[PBEsol] BaZnIn3 (I4mm): magnetic moment = 0.00 μB/atom